First-principles data

1. gas-phase dissociative electron attachment e⁻ + MoCl4(OiPr) → MoCl4 + OiPr⁻: r2SCAN-D4//ωB97X-D3(BJ) (remark: not checked against measurements) thermochemical reaction threshold ΔE(0 K) 0.80 eV
2. Ge(111) with a single chlorine atom chemisorbed on each first-layer germanium atom, etch step (*Ge)3GeCl + H2O(g) + H2O(g) → (*Ge)3Ge(OH) + HCl(g) + H2O(g) (H2O replacing Cl, with a second H2O as the proton's relay), 1.25 nm² slab model: rev-vdW-DF2//r2SCAN+rVV10 (remark: r2SCAN+rVV10 missed its lab check on barriers; a lower path may exist) E_act (adsorbed reactants → TS) 0.74 eV, ΔE_TS vs. isolated reactants 0.31 eV, reverse activation energy relative to the adsorbed products 0.41 eV, effective barrier (largest energy rise from an earlier to a later state along the pathway, including desorption) 0.97 eV
3. a-Si3N4 surface at coverages of 4.3 nm⁻² for NH2 and 4.3 nm⁻² for NH, C atom (bonded to 3 H and C; one of 2 alike) of intact adsorbed AlMe2(OiPr), surface concentration Γ = 0.86 nm⁻²: PBEsol ΔSCF on r2SCAN+rVV10 geometries (remark: not checked against measurements; one small patch, and a learned potential made the glass; the surface is metastable, as it has a lower form) ΔE_B(C 1s) vs. C bonded to 3 H and C in AlMe2(OiPr)(g) -1.89 eV
4. Rh(Me-amd)(CO)2 adsorbed on Si-terminated MnP-type RhSi(011) (axes b < a < c), Me-amd: N,N'-dimethylacetamidinate: rev-vdW-DF2 (remark: this method missed its lab check on binding energies; some starts fell apart, so it may be short-lived) adsorption free energy in the harmonic approximation at 200 °C and 10 Pa -2.01 eV, adsorption free energy in the harmonic approximation at 300 °C and 10 Pa -1.69 eV, adsorption free energy in the harmonic approximation at 400 °C and 10 Pa -1.37 eV
5. tetragonal (P42/nmc) phase of Hf0.5Zr0.5O2 doped with Y on 12.5% of cation sites, with 3.12% of the O sites vacant for charge compensation, on a (001) polar-phase template at 0% epitaxial strain, in its own energetically favored orientation, one Hf14Zr14Y4O62 quasirandom configuration: r²SCAN (remark: the same calculation in r2SCAN+rVV10 missed its lab check; the tetragonal cell is distorted, and is tetragonal only on average) mean strain-clamped static permittivity, electronic plus ionic 29.4, static ε_zz at fixed strain, z along the film normal and the fourfold axis normal to z 32.4, smallest principal component of the clamped static dielectric tensor 23.5, intermediate principal component of the static permittivity tensor (clamped) 30.8, highest principal component of the static clamped-strain permittivity 34.0
6. the gas-phase dissociation AsO2Cl⁻ → AsO2⁻ + Cl: ωB97M-V//ωB97X-D3(BJ) (remark: not checked against measurements) energy of dissociation at 0 K 2.08 eV
7. hexagonal Ru (P6_3/mmc), isolated [0001] nanowire with a diameter of 0.49 nm, made, 6 atoms per unit cell: RPBE on rescaled r2SCAN geometries highest atom-resolved magnetic moment 0.31 Bohr magnetons, Σμ_i over all atoms in the 6-atom cell 1.86 Bohr magnetons
8. gas-phase dissociative electron attachment e⁻ + Si(nPr)Cl2 → Si(nPr)Cl + Cl⁻: B2GP-PLYP-D3(BJ)//ωB97X-D3(BJ) (remark: not checked against measurements) thermochemical reaction threshold ΔE(0 K) -0.10 eV
9. cubic MgO (Fm-3m), Cd(Mg) defect, N_defect = 1E+20 cm-3, zero defect charge: HSE06 (partly with r2SCAN force constants) + T-matrix and Boltzmann transport (remark: the same calculation in r2SCAN missed its lab check) κ_lat(200 K) 59.3 W m⁻¹ K⁻¹, κ_lat(400 K) 31.9 W m⁻¹ K⁻¹, κ_lat(600 K) 21.0 W m⁻¹ K⁻¹
10. addition reaction MoOF4 + BCl3 → Mo(BCl2O)ClF4 in the gas phase: ωB97X-D3(BJ) entropy change at 298 K and 1 bar from the separated reactants to the singlet activated complex of step 1 of 2 -162.5 J/(mol K), zero-point vibrational energy (ZPVE) of the transition state relative to the separated reactants for singlet step 1 of 2 1.1 kJ/mol
11. one O atom on free-standing monolayer 1H-MoS2 with O in place of one S of the upper face, where it lands from above: r2SCAN+rVV10 highest harmonic vibrational frequency of the guest (sheet fixed) 912 cm⁻¹, 2nd highest harmonic normal-mode frequency of the guest with all host atoms fixed 204 cm⁻¹, harmonic frequency of the adsorbate's 3rd highest mode (substrate held fixed) 196 cm⁻¹
12. initially clean monoclinic HfO2(-111) with 6.9 O atoms per nm² replaced by S, reaction O(surface) + H2S(g) → S(surface) + H2O(g), A = 1.31 nm² per surface cell: RPA@PBEsol//r2SCAN+rVV10 (remark: not checked against measurements; a rebuilt layer, which a real surface needn't reach) average reaction energy from zero to this coverage 0.29 eV
13. tungstenite (WS2) (P6_3/mmc), N(S) defect, 2H structure, lattice parameters fixed at measured values, net charge -1: r²SCAN average Bader charge of 3 W atoms 2.0 Å from the defect center 1.52 e, Bader charge on a single S atom at 2.8 Å from the defect centre -0.68 e, average Bader charge of 6 S atoms 3.1 Å from the defect center -0.70 e, average Bader charge of 3 W atoms 3.8 Å from the defect center 1.37 e, average Bader charge of 2 S atoms 4.0 Å from the defect center -0.68 e
14. SiF2(CH3)2* → SiF2CH3* + CH3* on W(110): RPBE//rev-vdW-DF2 (remark: the saddle is mainly another motion than the bond's breaking; the reactant is unbound in this method, so this means little) transition-state energy relative to the adsorbed reactant 1.11 eV
15. CHOH on Co/Si-terminated CoSi(100): rev-vdW-DF2 (remark: this method missed its lab check) ΔE_form with CH4, H2O and H2 gases as the energy reference 1.41 eV
16. Si–Si bond scission by HF2⁻ in water for the silicon model cluster SiH2(OH)–Si(OH)3, microsolvated by 3 extra waters, 1 mol/L etchant, associative route: PBE0-D3(BJ)/SMD//B3LYP-D4 (remark: this method missed its lab check; the change with temperature is unreliable; B3LYP-D4 and ωB97M-V disagree, so the saddle may be misplaced) log10 of the reaction rate per bond in 1/s from the Eyring equation at 80 °C with 1 M etchant -2.7
17. interstitial O at the Σ9(221)[1-10] STGB in CsCl-type NiAl, solute coverage 1.35 atoms/nm²: LAK + Landauer transport (remark: the same calculation in r2SCAN missed its lab check on pure metals' clean boundaries; a lower structure may exist; may not be converged) ΔRA relative to the clean boundary 0.050 fΩ m², ASR (area-specific resistance) 1.23 fΩ m², average reflection probability R 56.6 %, Landauer conductance per unit area 0.4597 ×10¹⁵ S/m²
18. regular Si-Si bond with added H near the interface of SiO2 on Si(001), 0.2 Å from interface 2 on the amorphous SiO2 side: HSE (remark: one site in one model; the passivant doesn't stay bonded at the defect) total spin moment in charge state -1 0.00 Bohr magnetons, shortest interatomic distance from the H atom to a bonded neighbour, Si, charge state -1 1.5 angstrom, Q(H) from IAO analysis, charge state -1 -0.17 e
19. aqueous species Fe(NH3)5(H2O)³⁺, doublet state, octahedral geometry: B3LYP-D4/C-PCM with no outer waters length of the O–H bond to the most positive H atom 0.973 angstrom, zero point energy E_ZP 589.6 kJ/mol, iron coordination number (CN) 6
20. gas-phase electron-impact dissociative ionization PdOBr + e⁻ → O⁺ + PdBr + 2e⁻: ωB97M-V//ωB97X-D3(BJ) (remark: not checked against measurements) thermochemical reaction threshold ΔE(0 K) 15.93 eV
21. alpha-quartz GeO2 (P3_121), V(Ge) defect, charge -1, spin 1/2, about C1 symmetry, nucleus: Ge with 4 O at 1.74 to 1.77 Å, 1.77 Å from the atom with the most spin: r2SCAN on HSE06 geometries (remark: this charge is never the stable one; the isotropic part lacks core polarization) isotropic hyperfine coupling A_iso of the ⁷³Ge nucleus 26.7 MHz, ⁷³Ge anisotropic hf coupling A_aniso (A∥ = A_iso + 2A_aniso) -0.53 MHz
22. reaction between neutral NH3 and the [Cu(NH3)(H2O)2]⁺ cation in water that yields [Cu(NH3)2]⁺ and releases 2 H2O: r2SCAN-D4/SMD//B3LYP-D4 with 12 explicit outer waters (remark: the same calculation in ωB97M-V/SMD missed its lab check; the method's mean absolute error on like measurements is 1.9 log units) decadic logarithm of the complexation constant at 25 °C 6.0
23. Sn(HO2)3(OH)3²⁻ (aq), octahedral, singlet, ligand bound by 3 O, protonated at O ×3; ligand, in any protonation state: peroxide: B3LYP-D4/C-PCM with no outer waters shortest Sn–O_lig distance 2.120 angstrom, longest bond length from Sn to the ligand's O 2.163 Å, smallest Sn–O bond length to a hydroxido ligand 2.044 angstrom, length of the longest tin–hydroxide bond 2.077 angstrom
24. GaEt3 adsorbed on bare amorphous InGaZnO4, 0.86 intact molecules per nm²: rev-vdW-DF2//r2SCAN+rVV10 (remark: not checked against measurements; partly dissociated, with a bond stretched by over 18%; one small patch, and a learned potential made the glass; at best metastable, as a reacted form is lower in r2SCAN+rVV10) adsorption energy E_ads (negative = exothermic) -1.56 eV